- orthorhombic VMnB₃ [Cmcm, orthorhombic]: DFT-r2SCAN formation energy from the elements -0.67 eV per atom